Computed values

1. aqueous [Pt(HSO4)(H2O)3]⁺, square planar, singlet, ligand bound by 1 sulfuryl O, protonated at sulfuryl O; ligand, in any protonation state: sulfate: B3LYP-D4/C-PCM with 12 explicit outer waters mean bond length from Pt to the ligand's sulfuryl O 2.042 Å, ⟨r(Pt–OH2)⟩ 2.045 Å, n$_{HB}$ donated to outer-shell waters 6, number of H-bonds accepted from outer-shell waters 3